1. gas-phase dissociation RhCp(NMe3) → RhCp + NMe3: PBE0-D3(BJ)//ωB97X-D3(BJ) (remark: not checked against measurements) bond dissociation energy at 0 K 1.12 eV